crystal  system  theory  remark  energy change on segregation from the lowest-energy site in bulk Al (negative if energetically favourable) [eV]
Cu diffusion along the coherent interface of Al(111) with Ti-terminated TiN(111)  near-coincidence 1:1 cell, rotated through 0°, TiN layer under -5.6% and -5.6% in-plane strain  DFT (PBEsol)  the same calculation in r2SCAN missed its lab check; an idealized interface  0.02